Within HLE16, NaBeAs (P-6m2) is found to have a mean electronic dielectric constant ε∞ of 6.134 and a direction-averaged n(0) of 2.477. Within SevenNet-l3i5 (machine-learned potential), AgBiOTe (P4/nmm, No. 129) is found to have a bulk modulus B of 67 GPa. Within DFT (r2SCAN), Sc2MnNiAu8 intermetallic (I4/mmm, No. 139) (remark: without LO-TO splitting) is found to have a highest optical phonon frequency at Γ of 247 cm⁻¹. Within GAM, Al2NP (P3m1, No. 156) (+0.8% biaxial strain in the (11-20) plane) is found to have a frequency of the lowest Γ-point optical mode (negative values denote imaginary frequencies) of 162.7 cm⁻¹.